First-principles data

MgCdSn2O6 in R3, No. 146, under 8 GPa pressure by DFT (PBE) → static dielectric constant ε0 11.1